1. (110) orthorhombic LiInS2 surface: r²SCAN surface energy γ 0.6 J m⁻²
2. (100) Ag2SiTe2Se surface (space group Imm2): r2SCAN+rVV10 surface energy γ 0.2 J m⁻²
3. (301) K2Pb2O3 surface (space group I213): r2SCAN+rVV10 (remark: may be polar) surface energy γ 0.7 J m⁻²
4. (321) Cr3Si-type Nb3Os surface: PBEsol surface energy γ 3.0 J m⁻²